DFT results

According to r2SCAN+rVV10 with HSE06 band edges, P3221 SiO2(10-10) on Pnma TaVO5(100) has a valence band offset of SiO2 with respect to TaVO5 of -0.82 eV and a conduction band offset of SiO2 with respect to TaVO5 of 3.55 eV. At the r2SCAN+rVV10 with HSE06 band edges level, the Cmcm Gd3NbO7 (100)/Fm-3m GeTe (110) interface (remark: 4f levels left out) shows a valence band offset of Gd3NbO7 with respect to GeTe of -3.10 eV and a conduction band offset of Gd3NbO7 with respect to GeTe of 0.89 eV.